Computed values

LuPtAs (P63/mmc), Au substituting for Pt, 1 in 12 by r2SCAN+rVV10 → density of states within about 0.4 eV of the Fermi level 0.225 states/eV per atom
Ti4Co7Ge3Si3 (R3m) by hybrid DFT (HSE06) → density of states within about 0.4 eV of the Fermi level 0.601 states/eV per atom
Pt2CuAl3 (P-4m2), Cd substituting for Al (next to 4 Pt), 1 in 12 by r2SCAN+rVV10 → density of states within about 0.4 eV of the Fermi level 0.368 states/eV per atom
Ca2PtAu (Amm2), neutral Ca vacancy (next to 3 Au and 4 Pt), 24-atom cell by HISS → density of states within about 0.4 eV of the Fermi level 0.280 states/eV per atom
Ta2Mo2S7Te (P3m1) by r2SCAN+rVV10 → density of states within about 0.4 eV of the Fermi level 0.387 states/eV per atom
Ag8As (I4/mmm), Pd substituting for Ag (next to 10 Ag and 2 As), 1 in 24 by r2SCAN+SOC → density of states within about 0.4 eV of the Fermi level 0.295 states/eV per atom
Ca4Ir (I41/amd), point defect Ni(Ir), 1 out of 6 by hybrid DFT (HSE06) → density of states within about 0.4 eV of the Fermi level 0.512 states/eV per atom
ScCu2Ag3 (Imm2) by DFT (r2SCAN) → density of states within about 0.4 eV of the Fermi level 0.515 states/eV per atom
PbSnRu2O6 (R3) by r2SCAN+rVV10 → density of states within about 0.4 eV of the Fermi level 0.427 states/eV per atom, spin polarisation near the Fermi level -71.69 %, largest spin moment on one atom 0.693 μB
RuCo5Al6 (Cmmm), Ni substituting for Co (site 3 of 3), 5% Ni by DFT (r2SCAN) → density of states within about 0.4 eV of the Fermi level 0.293 states/eV per atom
Ag3CuAl3 (I4mm), point defect Pb(Ag) (next to 4 Ag, 5 Al and 4 Cu), 1 out of 15 by hybrid DFT (HSE06) → density of states within about 0.4 eV of the Fermi level 0.285 states/eV per atom
Ti15Te10Br2 (Cm), closely spaced dopants by r2SCAN+SOC → density of states within about 0.4 eV of the Fermi level 0.757 states/eV per atom
In3Se4 (P-43m) by hybrid DFT (HSE06) → density of states within about 0.4 eV of the Fermi level 0.295 states/eV per atom
Ru2CoPtAl4 (Cmmm) by BEEF-vdW → density of states within about 0.4 eV of the Fermi level 0.437 states/eV per atom, spin polarisation near the Fermi level 0.36 %, largest spin moment on one atom 0.307 μB
NiCuAl4 (P-3m1), point defect V(Ni)[0], periodic cell with 24 atoms by DFT (PBEsol) → density of states within about 0.4 eV of the Fermi level 0.392 states/eV per atom
Sn7Ge3Si4 (Cm), point defect Al(Sn) (site 3 of 7), 1 out of 21 by hybrid DFT (HSE06) → density of states within about 0.4 eV of the Fermi level 0.085 states/eV per atom
ζ′-Au5Sn, point defect Ta(Au) (next to 10 Au and 2 Sn), 1 out of 20 by BEEF-vdW → density of states within about 0.4 eV of the Fermi level 0.357 states/eV per atom
Yb4Rh7Sb6 (Im-3m), Au substituting for Rh (6-fold site), 1 in 14 by DFT (PBEsol) → density of states within about 0.4 eV of the Fermi level 4.027 states/eV per atom
CaNi4Au8 (C2/m), Ga substituting for Au (14-fold site), 1 in 16 by DFT (PBEsol) → density of states within about 0.4 eV of the Fermi level 0.740 states/eV per atom
Zr3AlO (Cmcm), point defect V(Zr)[0] (15-fold site), periodic cell with 30 atoms by HSE12s → density of states within about 0.4 eV of the Fermi level 0.511 states/eV per atom
Zr5Ga2Sb (Fmmm), point defect Zr(Ga)[0], periodic cell with 32 atoms by DFT (r2SCAN) → density of states within about 0.4 eV of the Fermi level 0.893 states/eV per atom
Y2PtNi3Si4 (P-4m2), neutral Pt-on-Si antisite (site 1 of 3), 30-atom cell by HISS → density of states within about 0.4 eV of the Fermi level 0.396 states/eV per atom
ZrPd14In (P4/mmm), point defect Zr(Pd)[0] (site 2 of 5), periodic cell with 32 atoms by MS-PBEl → density of states within about 0.4 eV of the Fermi level 0.908 states/eV per atom
Mn2Fe2Co (I4/mmm), point defect Mg(Mn), 1 out of 10 by DFT (r2SCAN) (remark: doubtful) → density of states within about 0.4 eV of the Fermi level 0.506 states/eV per atom, spin polarisation near the Fermi level 17.21 %, net spin moment of the cell 50.83 μB, largest spin moment on one atom 3.357 μB